compound; space group; case; functional; remark; theoretical strength σ_th under biaxial loading (first maximum of true stress vs. strain) [GPa]; biaxial engineering strain at peak stress [%]
PtAl2; Fm-3m; fluorite-type structure, in biaxial tension in (100), equal strains in the plane, free along its normal; DFT (PBEsol); "not checked against measurements; in r2SCAN an instability sets in before the peak"; 23.7; 26
WC; P-6m2; WC-type structure, in biaxial tension in (11-20), equal strains in the plane, free along its normal; DFT (PBEsol); "not checked against measurements; in r2SCAN an instability sets in before the peak"; 69.8; 14